r2SCAN run on amorphous InGaZnO4 (cooled at 3 K/ps), interstitial H (charge 0; as H on metal; nearest metals Zn at 1.8 Å, Zn at 1.9 Å, In at 2.5 Å, Ga at 2.8 Å and Zn at 3.4 Å) (remark: not checked against measurements; a learned potential made the glass; the structure isn't a minimum in HSE06; this form is never the stable one in HSE06) finished: standard deviation of the whole ESR pattern from In, Ga and H hyperfine splittings = 17.5 mT, standard deviation of the whole ESR pattern from In, Ga and H hyperfine splittings (without the nucleus that adds most) = 9.2 mT, participation ratio of the spin (as a share of a cell of about 170 atoms) = 0.048